Simulation summary

GGA-PBEsol gives the band of the Ru-N stretch of NH bonded to N and Ru (one mode per cell) at the reacting site after the step O-Ru(EtCp)* + N2H4 → O-Ru(NHNH2)* + EtCpH (earlier: Ru(EtCp)(dmpd) binds at O-H and loses dmpd as Hdmpd; dmpd = 2,4-dimethylpentadienyl) on α-cristobalite SiO2(101) with 4.9 single silanols per nm² (1.6 nm² cell) (remark: not checked against measurements; the product may have lower forms; less sure, as it couples to atoms that were held) an IR band intensity per simulation cell (electric field along the surface normal) of 0.0 km/mol.